{"compound": "CsI₆NbRb", "space_group": "No. 216", "method": "DFT-PBEsol", "cell volume per atom [Å³ per atom]": 39.9}
{"compound": "AuNb", "space_group": "No. 123", "system": "(110) slab, 6.0-Å-thick slab", "method": "mBEEF", "remark": "doubtful: it includes the strain energy of another functional's geometry", "specific surface energy [J m⁻²]": 1.84}
{"compound": "GaIr₂Y₅", "space_group": "No. 69", "system": "Zn_{Ga} defect, substituted fraction x = 1/4", "method": "HISS", "near-Fermi-level density of states (DOS, window half-width ≈ 0.4 eV) [states/eV per atom]": 0.708}
{"compound": "Cu₃MnO₄", "space_group": "No. 69", "method": "DFT-r2SCAN", "remark": "doubtful", "near-Fermi-level density of states (DOS, window half-width ≈ 0.4 eV) [states/eV per atom]": 0.321, "spin polarisation near the Fermi level [%]": -81.15}
{"compound": "MgTa2Se4", "space_group": "Pnnm", "method": "DFT-r2SCAN", "cell volume per atom [Å³ per atom]": 20.5}
{"compound": "wurtzite CdTe", "system": "Ga_{Cd} defect, substituted fraction x = 1/18", "method": "DFT-r2SCAN", "remark": "doubtful", "total spin magnetic moment of the cell [Bohr magnetons]": 0.500, "largest on-site spin moment [Bohr magnetons]": 0.122}
{"compound": "BaSr8Ca4", "space_group": "I4/m", "method": "HSE03", "calculated bandgap energy [eV]": 0.00}
{"compound": "A15 PtV₃", "space_group": "No. 223", "system": "Cr_{Pt} defect, substituted fraction x = 1/8", "method": "DFT-PBEsol", "ΔE_sub [eV]": 0.99}
{"compound": "HfNiPt₂Si₄", "space_group": "No. 6", "system": "Au_{Pt} defect (9-fold site), substituted fraction x = 1/8", "method": "DFT-HSE06", "ΔE_sub [eV]": 1.81}
{"compound": "BeSeTeZn", "space_group": "No. 160", "system": "P_{Se} defect, substituted fraction x = 1/7", "method": "DFT-r2SCAN", "cell length a [angstrom]": 3.986, "c-axis lattice parameter [angstrom]": 19.58, "mean distance between the dopant and its 4 nearest neighbours [angstrom]": 2.248, "atomic volume change ΔΩ/Ω_0 [%]": -0.938}
{"compound": "AsIn₄N₂P", "space_group": "No. 8", "method": "PET-OMAD-S (machine-learned potential)", "cell volume per atom [Å³ per atom]": 20.7}
{"compound": "Au₃Y", "space_group": "No. 59", "system": "(001) slab, 15.3-Å-thick slab", "method": "DFT-r2SCAN", "calculated bandgap energy [eV]": 0.00}